Relaxed structures from a DFT study of Zr at the coincidence interface of Mo(110) with Si-terminated 3C-SiC(111)

They can include metastable forms and reference structures, such as a clean host or a free molecule. Learned potentials proposed many of the starting structures, and made any amorphous part.

A periodic cell (C40Mo69Si40Zr), relaxed in r2SCAN with the first 32 atoms held:
150
Lattice="-2.7286 7.7175 0 -10.9142 0 0 0.1092 -0.5503 23.1472" pbc="T T T"
Si -10.949 0.038 20.033
Si -5.492 0.038 20.033
Si -10.917 6.227 20.016
Si -5.46 6.227 20.016
Si -8.182 1.572 20.094
Si -2.725 1.572 20.094
Si -10.912 3.148 20.081
Si -5.455 3.148 20.081
Si -8.202 4.701 20.083
Si -2.745 4.701 20.083
C -7.278 0.025 20.551
C -1.821 0.025 20.551
C -10.006 4.699 20.576
C -4.549 4.699 20.576
C -12.711 6.24 20.667
C -7.254 6.24 20.667
C -10.028 1.592 20.796
C -4.571 1.592 20.796
C -7.26 3.145 20.77
C -1.803 3.145 20.77
Mo -10.318 -0.107 22.623
Mo -4.861 -0.107 22.623
Mo -8.581 2.448 22.64
Mo -3.124 2.448 22.64
Mo -12.339 5.031 22.587
Mo -6.882 5.031 22.587
Mo -7.63 -0.115 22.688
Mo -2.173 -0.115 22.688
Mo -11.343 2.441 22.689
Mo -5.886 2.441 22.689
Mo -9.587 5.02 22.696
Mo -4.13 5.02 22.696
Mo -9.605 1.705 1.72
Mo -6.871 1.721 1.683
Mo -4.149 1.703 1.718
Mo -1.412 1.721 1.681
Mo -10.549 4.27 1.671
Mo -7.817 4.29 1.71
Mo -5.093 4.27 1.672
Mo -2.361 4.287 1.71
Mo -11.461 6.837 1.709
Mo -5.999 6.838 1.714
Mo -8.7 6.859 1.722
Mo -3.24 6.859 1.719
Mo -10.538 0.414 3.921
Mo -7.804 0.418 3.95
Mo -5.076 0.415 3.919
Mo -2.346 0.41 3.942
Mo -11.443 2.987 3.923
Mo -8.713 2.993 3.912
Mo -5.988 2.988 3.92
Mo -3.248 2.988 3.909
Mo -12.342 5.558 3.926
Mo -9.62 5.573 3.937
Mo -6.888 5.555 3.921
Mo -4.162 5.563 3.941
Mo -9.646 1.712 6.15
Mo -6.903 1.678 6.112
Mo -4.184 1.707 6.142
Mo -1.433 1.704 6.125
Mo -10.517 4.266 6.139
Mo -5.045 4.284 6.118
Mo -2.339 4.264 6.15
Mo -11.456 6.842 6.132
Mo -8.71 6.832 6.136
Mo -5.977 6.85 6.12
Mo -3.244 6.845 6.149
Mo -7.804 4.26 6.157
Mo -7.924 0.405 8.349
Mo -5.086 0.292 8.414
Mo -10.617 0.393 8.425
Mo -2.415 0.467 8.352
Mo -11.403 2.968 8.416
Mo -8.764 2.968 8.422
Mo -3.2 2.991 8.414
Mo -12.282 5.478 8.393
Mo -6.829 5.531 8.387
Mo -9.572 5.586 8.401
Mo -4.095 5.617 8.414
Zr -5.948 2.91 8.484
Mo -1.672 -0.08 10.63
Mo -7.107 -0.014 10.609
Mo -9.978 1.644 10.635
Mo -4.426 1.582 10.641
Mo -1.877 3.213 10.647
Mo -10.242 4.643 10.605
Mo -4.701 4.636 10.643
Mo -12.891 6.288 10.641
Mo -7.433 3.284 10.708
Mo -7.487 6.246 10.667
Si -8.233 1.603 12.53
Si -2.766 1.595 12.537
Si -10.986 3.148 12.539
Si -5.531 3.14 12.525
Si -2.805 4.703 12.531
Si -10.975 6.249 12.52
Si -5.53 6.235 12.528
Si -10.962 0.067 12.565
Si -5.502 0.071 12.565
Si -8.282 4.7 12.563
C -10.052 1.61 13.147
C -4.591 1.61 13.148
C -7.322 0.068 13.162
C -1.866 0.057 13.166
C -7.329 3.149 13.167
C -1.872 3.149 13.155
C -10.077 4.693 13.164
C -4.61 4.687 13.152
C -12.781 6.241 13.169
C -7.333 6.239 13.176
Si -10.044 1.604 15.046
Si -4.586 1.604 15.044
Si -7.318 3.143 15.048
Si -1.863 3.143 15.045
Si -4.589 4.686 15.043
Si -7.315 0.058 15.051
Si -1.858 0.053 15.053
Si -10.051 4.688 15.052
Si -12.767 6.228 15.052
Si -7.311 6.228 15.057
C -9.124 0.064 15.645
C -3.667 0.063 15.646
C -11.858 4.679 15.65
C -6.397 4.679 15.648
C -3.664 6.226 15.65
C -6.4 1.6 15.654
C -0.944 1.599 15.652
C -9.131 3.146 15.655
C -3.673 3.145 15.654
C -9.123 6.229 15.652
Si -9.113 0.056 17.543
Si -3.656 0.056 17.544
Si -11.846 4.678 17.548
Si -6.387 4.679 17.546
Si -6.394 1.599 17.559
Si -0.938 1.599 17.559
Si -9.122 3.144 17.564
Si -3.665 3.145 17.563
Si -9.118 6.221 17.553
Si -3.66 6.22 17.552
C -10.915 0.056 18.145
C -5.458 0.056 18.146
C -10.936 6.223 18.117
C -5.478 6.224 18.117
C -8.213 1.609 18.177
C -2.756 1.609 18.177
C -10.937 3.128 18.173
C -5.479 3.128 18.173
C -8.186 4.678 18.165
C -2.729 4.678 18.166

A slab (C40Mo69Si40Zr, net moment 2 μB), relaxed in r2SCAN with the first 32 atoms held:
150
Lattice="-2.7286 7.7175 0 -10.9142 0 0 0 0 34.14" pbc="T T F"
Si -5.492 0.038 13.994
Si -0.035 0.038 13.994
Si -10.912 3.148 14.042
Si -5.455 3.148 14.042
Si -8.202 4.701 14.045
Si -2.745 4.701 14.045
Si -10.917 6.227 13.978
Si -5.46 6.227 13.978
Si -8.182 1.572 14.055
Si -2.725 1.572 14.055
C -7.278 0.025 14.513
C -1.821 0.025 14.513
C -10.006 4.699 14.537
C -4.549 4.699 14.537
C -12.711 6.24 14.628
C -7.254 6.24 14.628
C -7.26 3.145 14.731
C -1.803 3.145 14.731
C -10.028 1.592 14.758
C -4.571 1.592 14.758
Mo -12.339 5.031 16.548
Mo -6.882 5.031 16.548
Mo -11.343 2.441 16.65
Mo -8.581 2.448 16.601
Mo -5.886 2.441 16.65
Mo -3.124 2.448 16.601
Mo -13.046 7.61 16.584
Mo -10.358 7.602 16.65
Mo -7.589 7.61 16.584
Mo -4.901 7.602 16.65
Mo -9.587 5.02 16.657
Mo -4.13 5.02 16.657
Si -5.511 0.048 6.502
Si -0.054 0.048 6.502
Si -8.242 1.587 6.505
Si -2.785 1.587 6.505
Si -10.97 3.136 6.501
Si -5.512 3.136 6.501
Si -8.239 4.677 6.5
Si -2.782 4.677 6.5
Si -10.966 6.224 6.502
Si -5.509 6.224 6.502
C -7.318 0.047 7.099
C -1.861 0.047 7.099
C -10.051 1.593 7.099
C -4.594 1.593 7.099
C -7.324 3.131 7.096
C -1.867 3.131 7.096
C -10.049 4.68 7.095
C -4.592 4.68 7.095
C -12.776 6.221 7.094
C -7.319 6.221 7.094
Si -7.311 0.047 8.998
Si -1.854 0.047 8.999
Si -10.044 1.594 9.001
Si -4.587 1.594 9.001
Si -7.317 3.132 8.998
Si -1.86 3.132 8.998
Si -10.041 4.679 8.997
Si -4.584 4.679 8.997
Si -12.766 6.221 8.996
Si -7.309 6.221 8.996
C -9.122 0.053 9.605
C -3.665 0.053 9.605
C -6.401 1.59 9.619
C -0.944 1.59 9.62
C -9.128 3.137 9.62
C -3.671 3.137 9.62
C -11.853 4.671 9.606
C -6.395 4.671 9.606
C -9.118 6.221 9.612
C -3.66 6.221 9.612
Si -9.112 0.05 11.498
Si -3.655 0.05 11.498
Si -6.395 1.593 11.516
Si -0.937 1.593 11.516
Si -9.121 3.14 11.52
Si -3.664 3.14 11.52
Si -11.844 4.674 11.501
Si -6.387 4.675 11.5
Si -9.115 6.217 11.507
Si -3.658 6.217 11.507
C -10.913 0.053 12.111
C -5.456 0.052 12.111
C -8.213 1.604 12.144
C -2.756 1.604 12.143
C -10.937 3.124 12.139
C -5.48 3.124 12.139
C -8.185 4.675 12.132
C -2.728 4.674 12.132
C -10.934 6.219 12.082
C -5.477 6.219 12.082
Mo -9.499 1.159 18.835
Mo -6.762 1.177 18.794
Mo -4.042 1.16 18.834
Mo -1.303 1.177 18.793
Mo -10.441 3.723 18.784
Mo -7.706 3.746 18.822
Mo -4.988 3.725 18.781
Mo -2.248 3.745 18.82
Mo -11.348 6.297 18.822
Mo -8.593 6.311 18.839
Mo -5.894 6.3 18.822
Mo -3.134 6.31 18.837
Mo -11.337 2.452 21.037
Mo -8.605 2.451 21.035
Mo -5.873 2.453 21.043
Mo -3.151 2.451 21.017
Mo -12.23 5.015 21.043
Mo -6.779 5.016 21.034
Mo -4.05 5.033 21.045
Mo -13.146 7.599 21.026
Mo -7.703 7.598 21.038
Mo -9.516 5.034 21.055
Mo -10.422 7.587 21.063
Mo -4.967 7.59 21.056
Mo -1.326 1.167 23.248
Mo -6.791 1.149 23.265
Mo -9.522 1.169 23.27
Mo -4.06 1.152 23.271
Mo -10.415 3.748 23.289
Mo -7.701 3.734 23.279
Mo -4.972 3.722 23.269
Mo -2.231 3.746 23.274
Mo -11.337 6.323 23.285
Mo -8.596 6.296 23.275
Mo -5.881 6.307 23.251
Mo -3.144 6.3 23.26
Mo -8.56 2.439 25.524
Mo -5.878 2.449 25.482
Mo -11.32 2.468 25.491
Mo -3.133 2.458 25.499
Mo -12.251 5.042 25.542
Mo -9.527 5.036 25.527
Mo -6.805 5.033 25.502
Mo -4.069 5.031 25.479
Mo -13.15 7.595 25.503
Mo -10.418 7.563 25.468
Mo -7.702 7.597 25.518
Mo -4.96 7.586 25.473
Mo -1.304 1.131 27.63
Mo -9.646 1.243 27.601
Mo -3.958 1.19 27.566
Mo -10.402 3.633 27.576
Mo -7.661 3.733 27.584
Mo -5.05 3.74 27.609
Mo -2.285 3.733 27.566
Mo -5.787 6.3 27.63
Mo -3.265 6.322 27.625
Zr -6.741 1.024 27.836

A slab (C40Mo69Si40Zr, net moment 2 μB), relaxed in r2SCAN with the first 32 atoms held:
150
Lattice="-2.7286 7.7175 0 -10.9142 0 0 0 0 34.14" pbc="T T F"
Si -5.492 0.038 13.994
Si -0.035 0.038 13.994
Si -10.912 3.148 14.042
Si -5.455 3.148 14.042
Si -8.202 4.701 14.045
Si -2.745 4.701 14.045
Si -10.917 6.227 13.978
Si -5.46 6.227 13.978
Si -8.182 1.572 14.055
Si -2.725 1.572 14.055
C -7.278 0.025 14.513
C -1.821 0.025 14.513
C -10.006 4.699 14.537
C -4.549 4.699 14.537
C -12.711 6.24 14.628
C -7.254 6.24 14.628
C -7.26 3.145 14.731
C -1.803 3.145 14.731
C -10.028 1.592 14.758
C -4.571 1.592 14.758
Mo -12.339 5.031 16.548
Mo -6.882 5.031 16.548
Mo -11.343 2.441 16.65
Mo -8.581 2.448 16.601
Mo -5.886 2.441 16.65
Mo -3.124 2.448 16.601
Mo -13.046 7.61 16.584
Mo -10.358 7.602 16.65
Mo -7.589 7.61 16.584
Mo -4.901 7.602 16.65
Mo -9.587 5.02 16.657
Mo -4.13 5.02 16.657
Si -5.511 0.048 6.502
Si -0.054 0.048 6.502
Si -8.242 1.587 6.505
Si -2.785 1.587 6.505
Si -10.969 3.136 6.501
Si -5.512 3.136 6.501
Si -8.239 4.677 6.5
Si -2.781 4.677 6.5
Si -10.966 6.224 6.502
Si -5.509 6.224 6.502
C -7.318 0.047 7.099
C -1.861 0.047 7.099
C -10.051 1.593 7.099
C -4.594 1.593 7.099
C -7.324 3.131 7.096
C -1.867 3.131 7.096
C -10.049 4.68 7.095
C -4.592 4.68 7.095
C -12.776 6.221 7.095
C -7.318 6.221 7.094
Si -7.311 0.047 8.999
Si -1.854 0.047 8.999
Si -10.044 1.594 9.001
Si -4.587 1.594 9.001
Si -7.317 3.132 8.998
Si -1.86 3.132 8.998
Si -10.041 4.679 8.997
Si -4.584 4.679 8.997
Si -12.766 6.221 8.996
Si -7.309 6.221 8.996
C -9.122 0.053 9.605
C -3.665 0.053 9.605
C -6.401 1.59 9.62
C -0.944 1.59 9.62
C -9.128 3.137 9.62
C -3.671 3.137 9.62
C -11.852 4.671 9.606
C -6.395 4.671 9.606
C -9.117 6.221 9.611
C -3.66 6.221 9.612
Si -3.655 0.05 11.498
Si -9.112 0.05 11.498
Si -6.395 1.593 11.516
Si -0.937 1.593 11.516
Si -9.121 3.14 11.52
Si -3.664 3.14 11.52
Si -11.844 4.674 11.501
Si -6.387 4.674 11.5
Si -9.115 6.217 11.507
Si -3.658 6.217 11.507
C -10.913 0.052 12.111
C -5.456 0.052 12.111
C -8.213 1.604 12.144
C -2.756 1.604 12.143
C -10.937 3.124 12.139
C -5.48 3.124 12.139
C -8.185 4.675 12.132
C -2.728 4.674 12.132
C -10.934 6.219 12.082
C -5.477 6.219 12.082
Mo -9.498 1.158 18.831
Mo -6.764 1.175 18.791
Mo -4.044 1.157 18.835
Mo -1.306 1.173 18.791
Mo -10.446 3.722 18.785
Mo -7.71 3.743 18.818
Mo -4.989 3.724 18.784
Mo -2.253 3.744 18.82
Mo -11.35 6.296 18.824
Mo -8.595 6.309 18.836
Mo -5.896 6.296 18.826
Mo -3.135 6.311 18.84
Mo -11.34 2.449 21.035
Mo -8.611 2.444 21.029
Mo -5.878 2.45 21.038
Mo -3.15 2.443 21.017
Mo -12.236 5.011 21.046
Mo -6.789 5.018 21.032
Mo -13.161 7.588 21.028
Mo -7.706 7.594 21.04
Mo -9.516 5.03 21.052
Mo -4.06 5.022 21.053
Mo -10.429 7.58 21.058
Mo -4.973 7.587 21.063
Mo -4.972 3.726 23.25
Mo -6.798 1.142 23.265
Mo -9.523 1.159 23.274
Mo -4.078 1.154 23.269
Mo -1.342 1.153 23.261
Mo -10.425 3.737 23.276
Mo -7.699 3.73 23.276
Mo -2.241 3.739 23.281
Mo -11.339 6.309 23.278
Mo -8.614 6.292 23.281
Mo -5.89 6.303 23.256
Mo -3.149 6.297 23.262
Mo -11.322 2.442 25.493
Mo -8.62 2.422 25.466
Mo -5.9 2.433 25.483
Mo -3.154 2.468 25.496
Mo -12.224 5.021 25.526
Mo -9.533 5.015 25.536
Mo -6.824 5.003 25.488
Mo -4.098 5.05 25.528
Mo -13.143 7.567 25.496
Mo -10.419 7.576 25.506
Mo -7.689 7.572 25.524
Mo -4.984 7.598 25.482
Mo -1.335 1.089 27.6
Mo -9.604 1.201 27.608
Mo -6.827 1.238 27.565
Mo -4.039 1.289 27.579
Mo -10.395 3.58 27.581
Mo -7.616 3.592 27.619
Mo -5.005 3.731 27.628
Mo -2.253 3.722 27.578
Mo -3.145 6.252 27.575
Zr -6.01 6.322 27.907

A slab (C40Mo69Si40Zr, net moment 2 μB), relaxed in r2SCAN with the first 32 atoms held:
150
Lattice="-2.7286 7.7175 0 -10.9142 0 0 0 0 34.14" pbc="T T F"
Si -5.492 0.038 13.994
Si -0.035 0.038 13.994
Si -10.912 3.148 14.042
Si -5.455 3.148 14.042
Si -8.202 4.701 14.045
Si -2.745 4.701 14.045
Si -10.917 6.227 13.978
Si -5.46 6.227 13.978
Si -8.182 1.572 14.055
Si -2.725 1.572 14.055
C -7.278 0.025 14.513
C -1.821 0.025 14.513
C -10.006 4.699 14.537
C -4.549 4.699 14.537
C -12.711 6.24 14.628
C -7.254 6.24 14.628
C -7.26 3.145 14.731
C -1.803 3.145 14.731
C -10.028 1.592 14.758
C -4.571 1.592 14.758
Mo -12.339 5.031 16.548
Mo -6.882 5.031 16.548
Mo -11.343 2.441 16.65
Mo -8.581 2.448 16.601
Mo -5.886 2.441 16.65
Mo -3.124 2.448 16.601
Mo -13.046 7.61 16.584
Mo -10.358 7.602 16.65
Mo -7.589 7.61 16.584
Mo -4.901 7.602 16.65
Mo -9.587 5.02 16.657
Mo -4.13 5.02 16.657
Si -5.511 0.049 6.502
Si -0.054 0.049 6.502
Si -8.242 1.587 6.504
Si -2.785 1.587 6.504
Si -10.97 3.136 6.501
Si -5.512 3.136 6.501
Si -8.239 4.677 6.5
Si -2.782 4.677 6.5
Si -10.966 6.224 6.501
Si -5.509 6.224 6.501
C -7.318 0.048 7.098
C -1.861 0.047 7.098
C -10.051 1.594 7.099
C -4.594 1.594 7.099
C -7.324 3.131 7.096
C -1.867 3.131 7.096
C -10.049 4.68 7.095
C -4.592 4.68 7.095
C -12.776 6.222 7.094
C -7.318 6.222 7.094
Si -7.311 0.047 8.998
Si -1.854 0.047 8.998
Si -10.044 1.595 9.001
Si -4.587 1.595 9.001
Si -7.317 3.132 8.998
Si -1.86 3.132 8.998
Si -10.041 4.679 8.997
Si -4.584 4.679 8.997
Si -12.766 6.221 8.996
Si -7.309 6.221 8.996
C -9.122 0.054 9.605
C -3.665 0.054 9.605
C -6.401 1.591 9.619
C -0.944 1.591 9.619
C -9.128 3.138 9.62
C -3.671 3.138 9.62
C -11.852 4.671 9.606
C -6.395 4.671 9.606
C -9.118 6.221 9.611
C -3.66 6.221 9.611
Si -9.112 0.05 11.498
Si -3.655 0.05 11.497
Si -6.395 1.593 11.515
Si -0.938 1.593 11.516
Si -9.121 3.14 11.52
Si -3.664 3.14 11.519
Si -11.844 4.675 11.5
Si -6.387 4.675 11.5
Si -9.115 6.217 11.507
Si -3.658 6.217 11.507
C -10.913 0.053 12.111
C -5.457 0.053 12.111
C -8.213 1.605 12.143
C -2.756 1.604 12.143
C -10.937 3.124 12.139
C -5.48 3.124 12.139
C -8.185 4.675 12.132
C -2.728 4.674 12.131
C -10.934 6.219 12.082
C -5.477 6.219 12.082
Mo -9.498 1.16 18.833
Mo -6.763 1.176 18.796
Mo -4.042 1.157 18.835
Mo -1.304 1.176 18.792
Mo -10.442 3.724 18.785
Mo -7.706 3.745 18.82
Mo -4.987 3.723 18.782
Mo -2.25 3.744 18.823
Mo -11.349 6.298 18.821
Mo -8.594 6.31 18.836
Mo -5.893 6.298 18.825
Mo -3.133 6.31 18.841
Mo -11.337 2.448 21.042
Mo -8.61 2.448 21.036
Mo -5.872 2.448 21.036
Mo -3.147 2.449 21.017
Mo -12.229 5.011 21.05
Mo -9.514 5.035 21.048
Mo -6.783 5.016 21.025
Mo -13.153 7.592 21.024
Mo -7.699 7.598 21.043
Mo -4.057 5.029 21.055
Mo -10.425 7.585 21.058
Mo -4.969 7.59 21.064
Mo -6.787 1.147 23.264
Mo -9.517 1.163 23.273
Mo -4.066 1.158 23.278
Mo -1.33 1.166 23.257
Mo -10.423 3.743 23.284
Mo -7.694 3.739 23.267
Mo -4.961 3.732 23.256
Mo -2.232 3.741 23.276
Mo -11.34 6.317 23.283
Mo -8.602 6.295 23.279
Mo -5.88 6.319 23.264
Mo -3.138 6.305 23.257
Mo -8.602 2.444 25.469
Mo -3.13 2.43 25.538
Mo -11.315 2.463 25.499
Mo -5.893 2.452 25.48
Mo -12.246 5.041 25.527
Mo -9.527 5.029 25.509
Mo -6.801 5.023 25.496
Mo -4.066 5.02 25.474
Mo -13.159 7.599 25.521
Mo -10.411 7.581 25.499
Mo -7.711 7.584 25.54
Mo -4.962 7.579 25.479
Mo -10.387 3.635 27.544
Mo -9.47 1.225 27.579
Mo -4.103 1.155 27.573
Mo -6.821 1.286 27.564
Mo -7.586 3.696 27.616
Mo -5.028 3.771 27.638
Mo -2.291 3.803 27.568
Mo -3.205 6.245 27.61
Mo -5.804 6.284 27.603
Zr -1.314 1.146 27.939

A slab (C40Mo70Si40Zr, net moment 0.1 μB), relaxed in r2SCAN with the first 32 atoms held:
151
Lattice="-2.7286 7.7175 0 -10.9142 0 0 0 0 34.14" pbc="T T F"
Si -5.492 0.038 13.994
Si -0.035 0.038 13.994
Si -10.912 3.148 14.042
Si -5.455 3.148 14.042
Si -8.202 4.701 14.045
Si -2.745 4.701 14.045
Si -10.917 6.227 13.978
Si -5.46 6.227 13.978
Si -8.182 1.572 14.055
Si -2.725 1.572 14.055
C -7.278 0.025 14.513
C -1.821 0.025 14.513
C -10.006 4.699 14.537
C -4.549 4.699 14.537
C -12.711 6.24 14.628
C -7.254 6.24 14.628
C -7.26 3.145 14.731
C -1.803 3.145 14.731
C -10.028 1.592 14.758
C -4.571 1.592 14.758
Mo -12.339 5.031 16.548
Mo -6.882 5.031 16.548
Mo -11.343 2.441 16.65
Mo -8.581 2.448 16.601
Mo -5.886 2.441 16.65
Mo -3.124 2.448 16.601
Mo -13.046 7.61 16.584
Mo -10.358 7.602 16.65
Mo -7.589 7.61 16.584
Mo -4.901 7.602 16.65
Mo -9.587 5.02 16.657
Mo -4.13 5.02 16.657
Zr -12.725 6.165 4.639
Si -5.509 0.048 6.509
Si -0.065 0.066 6.464
Si -8.26 1.568 6.516
Si -2.781 1.59 6.518
Si -5.517 3.131 6.505
Si -10.993 3.183 6.496
Si -2.799 4.648 6.46
Si -8.241 4.674 6.504
Si -10.924 6.221 6.462
Si -5.49 6.22 6.511
C -7.309 0.051 7.11
C -1.865 0.05 7.104
C -10.072 1.62 7.08
C -4.593 1.592 7.098
C -7.332 3.118 7.082
C -1.875 3.127 7.12
C -10.034 4.685 7.12
C -4.602 4.667 7.105
C -12.776 6.227 7.105
C -7.309 6.218 7.083
Si -7.31 0.049 9.003
Si -1.851 0.046 9.002
Si -10.051 1.6 8.992
Si -4.586 1.594 9.005
Si -7.321 3.128 8.998
Si -1.862 3.132 9.011
Si -10.038 4.68 9.008
Si -4.586 4.675 9.001
Si -12.763 6.219 8.971
Si -7.307 6.22 8.995
C -9.125 0.056 9.595
C -3.664 0.052 9.605
C -6.4 1.592 9.621
C -0.944 1.589 9.623
C -9.128 3.136 9.621
C -3.673 3.136 9.626
C -11.852 4.673 9.608
C -6.398 4.668 9.604
C -9.115 6.224 9.614
C -3.657 6.218 9.606
Si -3.654 0.049 11.498
Si -9.113 0.051 11.491
Si -6.394 1.594 11.518
Si -0.936 1.592 11.518
Si -9.121 3.138 11.521
Si -3.664 3.14 11.524
Si -11.844 4.676 11.5
Si -6.389 4.674 11.501
Si -9.114 6.219 11.509
Si -3.656 6.216 11.503
C -10.913 0.051 12.111
C -5.456 0.054 12.112
C -8.213 1.604 12.143
C -2.756 1.604 12.144
C -10.937 3.124 12.139
C -5.48 3.124 12.141
C -8.185 4.675 12.132
C -2.728 4.674 12.132
C -10.934 6.221 12.081
C -5.476 6.218 12.08
Mo -9.497 1.159 18.832
Mo -6.762 1.177 18.796
Mo -4.042 1.158 18.834
Mo -1.303 1.175 18.792
Mo -10.442 3.723 18.786
Mo -7.707 3.744 18.821
Mo -4.987 3.725 18.782
Mo -2.249 3.744 18.822
Mo -11.347 6.297 18.824
Mo -8.593 6.311 18.837
Mo -5.893 6.298 18.827
Mo -3.132 6.311 18.839
Mo -11.335 2.449 21.038
Mo -8.605 2.448 21.035
Mo -5.873 2.448 21.037
Mo -3.148 2.448 21.014
Mo -12.23 5.013 21.045
Mo -6.783 5.02 21.03
Mo -13.15 7.591 21.026
Mo -7.703 7.598 21.042
Mo -9.513 5.033 21.052
Mo -4.054 5.026 21.051
Mo -10.424 7.583 21.06
Mo -4.969 7.59 21.059
Mo -1.328 1.164 23.25
Mo -6.787 1.146 23.275
Mo -9.515 1.162 23.275
Mo -4.066 1.153 23.276
Mo -10.42 3.748 23.279
Mo -7.694 3.733 23.273
Mo -4.964 3.73 23.254
Mo -2.229 3.743 23.274
Mo -11.332 6.316 23.285
Mo -8.604 6.296 23.287
Mo -5.883 6.309 23.255
Mo -3.139 6.304 23.256
Mo -8.604 2.447 25.471
Mo -5.892 2.442 25.495
Mo -3.147 2.447 25.511
Mo -11.317 2.454 25.494
Mo -12.247 5.031 25.54
Mo -9.525 5.024 25.523
Mo -6.798 5.025 25.505
Mo -4.065 5.024 25.479
Mo -13.14 7.586 25.503
Mo -10.413 7.587 25.524
Mo -7.692 7.58 25.541
Mo -4.958 7.588 25.479
Mo -1.293 1.117 27.63
Mo -9.602 1.225 27.61
Mo -4.003 1.182 27.568
Mo -6.819 1.292 27.572
Mo -10.394 3.602 27.567
Mo -7.604 3.669 27.613
Mo -2.293 3.713 27.567
Mo -5.002 3.775 27.63
Mo -5.764 6.285 27.633
Mo -3.258 6.326 27.633

A slab (C40Mo69Si40Zr, net moment 2.1 μB), relaxed in r2SCAN with the first 32 atoms held:
150
Lattice="-2.7286 7.7175 0 -10.9142 0 0 0 0 34.14" pbc="T T F"
Si -5.492 0.038 13.994
Si -0.035 0.038 13.994
Si -10.912 3.148 14.042
Si -5.455 3.148 14.042
Si -8.202 4.701 14.045
Si -2.745 4.701 14.045
Si -10.917 6.227 13.978
Si -5.46 6.227 13.978
Si -8.182 1.572 14.055
Si -2.725 1.572 14.055
C -7.278 0.025 14.513
C -1.821 0.025 14.513
C -10.006 4.699 14.537
C -4.549 4.699 14.537
C -12.711 6.24 14.628
C -7.254 6.24 14.628
C -7.26 3.145 14.731
C -1.803 3.145 14.731
C -10.028 1.592 14.758
C -4.571 1.592 14.758
Mo -12.339 5.031 16.548
Mo -6.882 5.031 16.548
Mo -11.343 2.441 16.65
Mo -8.581 2.448 16.601
Mo -5.886 2.441 16.65
Mo -3.124 2.448 16.601
Mo -13.046 7.61 16.584
Mo -10.358 7.602 16.65
Mo -7.589 7.61 16.584
Mo -4.901 7.602 16.65
Mo -9.587 5.02 16.657
Mo -4.13 5.02 16.657
Zr -4.562 1.594 4.637
Si -5.524 0.026 6.475
Si -0.062 0.041 6.505
Si -8.222 1.584 6.514
Si -2.757 1.592 6.454
Si -10.973 3.136 6.508
Si -5.531 3.164 6.473
Si -2.801 4.646 6.494
Si -8.238 4.678 6.513
Si -10.972 6.221 6.505
Si -5.52 6.257 6.501
C -7.326 0.035 7.109
C -1.854 0.056 7.118
C -10.044 1.588 7.082
C -4.606 1.598 7.115
C -7.334 3.137 7.106
C -1.857 3.129 7.115
C -10.05 4.68 7.094
C -4.607 4.7 7.094
C -12.788 6.204 7.074
C -7.323 6.217 7.109
Si -7.312 0.045 9.003
Si -1.852 0.049 9.007
Si -10.043 1.592 8.997
Si -4.585 1.595 8.979
Si -7.318 3.133 9.004
Si -1.858 3.132 9.005
Si -10.042 4.679 9.001
Si -4.588 4.682 8.997
Si -12.771 6.215 8.991
Si -7.309 6.222 9.005
C -9.125 0.05 9.601
C -3.665 0.056 9.607
C -6.399 1.59 9.617
C -0.94 1.591 9.623
C -9.13 3.136 9.62
C -3.672 3.138 9.616
C -11.852 4.673 9.608
C -6.396 4.671 9.611
C -9.118 6.22 9.616
C -3.661 6.22 9.614
Si -9.114 0.049 11.496
Si -3.655 0.051 11.496
Si -6.393 1.593 11.513
Si -0.936 1.594 11.518
Si -9.122 3.139 11.52
Si -3.664 3.14 11.516
Si -11.844 4.676 11.502
Si -6.386 4.674 11.503
Si -9.115 6.217 11.51
Si -3.657 6.216 11.508
C -10.913 0.052 12.113
C -5.456 0.053 12.112
C -8.213 1.603 12.142
C -2.756 1.605 12.143
C -10.937 3.124 12.141
C -5.479 3.123 12.14
C -8.185 4.674 12.133
C -2.728 4.674 12.132
C -10.934 6.22 12.083
C -5.477 6.22 12.083
Mo -9.497 1.161 18.833
Mo -6.762 1.179 18.795
Mo -4.042 1.16 18.834
Mo -1.302 1.176 18.796
Mo -10.44 3.723 18.786
Mo -7.706 3.747 18.823
Mo -4.987 3.725 18.782
Mo -2.248 3.745 18.823
Mo -11.348 6.298 18.822
Mo -8.592 6.311 18.841
Mo -5.894 6.3 18.823
Mo -3.133 6.311 18.837
Mo -11.337 2.45 21.033
Mo -8.602 2.448 21.037
Mo -5.871 2.452 21.047
Mo -3.152 2.455 21.018
Mo -12.231 5.014 21.04
Mo -6.774 5.014 21.032
Mo -4.052 5.035 21.044
Mo -13.142 7.594 21.035
Mo -7.702 7.602 21.037
Mo -9.516 5.035 21.058
Mo -10.421 7.589 21.063
Mo -4.969 7.59 21.059
Mo -1.324 1.171 23.245
Mo -5.88 6.311 23.25
Mo -6.791 1.142 23.288
Mo -9.528 1.173 23.265
Mo -4.066 1.154 23.28
Mo -10.419 3.749 23.277
Mo -7.695 3.73 23.279
Mo -4.967 3.723 23.275
Mo -2.228 3.753 23.263
Mo -11.327 6.334 23.297
Mo -8.589 6.299 23.266
Mo -3.137 6.306 23.258
Mo -10.406 7.571 25.444
Mo -8.567 2.437 25.513
Mo -5.898 2.443 25.537
Mo -3.13 2.436 25.514
Mo -11.333 2.477 25.477
Mo -12.254 5.044 25.549
Mo -9.521 5.032 25.502
Mo -6.816 5.042 25.495
Mo -4.065 5.014 25.489
Mo -13.143 7.606 25.523
Mo -7.707 7.616 25.516
Mo -4.95 7.586 25.48
Mo -3.964 1.177 27.533
Mo -7.664 3.776 27.488
Mo -1.29 1.136 27.649
Mo -9.683 1.307 27.606
Mo -10.433 3.639 27.568
Mo -2.268 3.712 27.573
Mo -4.984 3.771 27.577
Mo -5.775 6.29 27.602
Mo -3.241 6.338 27.631
